DFT results

tetragonal KBaPtInTe4 (space group I4/mcm) | r2SCANh | calculated direct band gap 1.69 eV | calculated Eg (with SOC) 1.56 eV | theoretical density 6.27 g/cm3 | ΔE vs. competing phases 101 meV atom⁻¹
orthorhombic Lu2HfSnS6 (space group Pmc2_1) | r2SCAN+rVV10 | theoretical density 6.11 g/cm3 | ΔE vs. competing phases 105 meV atom⁻¹ | energy of cohesion 5.49 eV/atom